At the r2SCAN+rVV10 level, orthorhombic BeSiN2 (Pna21) (remark: doubtful: it includes the strain energy of another functional's geometry) shows an E_form of -1.50 eV/atom.

According to AM05, Al5Mo (R-3c, rhombohedral) (remark: doubtful: it includes the strain energy of another functional's geometry) has an E_form of -0.23 eV/atom.

According to vdW-DF2, C16H22Br6F2P2Sn (P-1, triclinic) has an E_form of -0.38 eV/atom.

At the MACE-MPA-0 (machine-learned potential) level, In5GaN3As3 (P3m1) shows an E_form of 0.28 eV/atom.

At the DFT-r2SCAN level, Cd2PCl (R3m) shows an E_form of -0.50 eV/atom.

According to DFT-PBEsol, TaZrSi (P-62m, hexagonal) has an E_form of -0.70 eV/atom.

At the rev-vdW-DF2 level, AuSe2Br6 (P-1, triclinic) shows an E_form of -0.32 eV/atom.

At the DFT-PBE level, LaCoAl2 (Cmcm) shows an E_form of -0.36 eV/atom.

According to PET-MAD-S 1.6 (machine-learned potential), VMoSiC3 (P3m1) has an E_form of 0.11 eV/atom.

At the DFT-PBEsol level, Ir3RuO8 (Immm, orthorhombic) shows an E_form of -0.95 eV/atom.

At the BEEF-vdW level, AlNi2Sr2 (Immm, orthorhombic) shows an E_form of -0.23 eV/atom.

According to SCAN+rVV10, Sb3S4 (C2/m, monoclinic) has an E_form of -0.19 eV/atom.

At the rSCAN level, NbRb2I6 (Fm-3m, cubic) shows an E_form of -1.22 eV/atom.

At the DFT-HSE06 level, Ga4BaO7 (Pmn21, orthorhombic) shows an E_form of -2.20 eV/atom.

According to MACE-MPA-0 (machine-learned potential), AsSb (C2/m) (remark: doubtful: it includes the strain energy of another functional's geometry) has an E_form of 0.02 eV/atom.

According to DFT-PBEsol, CuTaTi2 (I4/mmm, tetragonal) has an E_form of 0.01 eV/atom.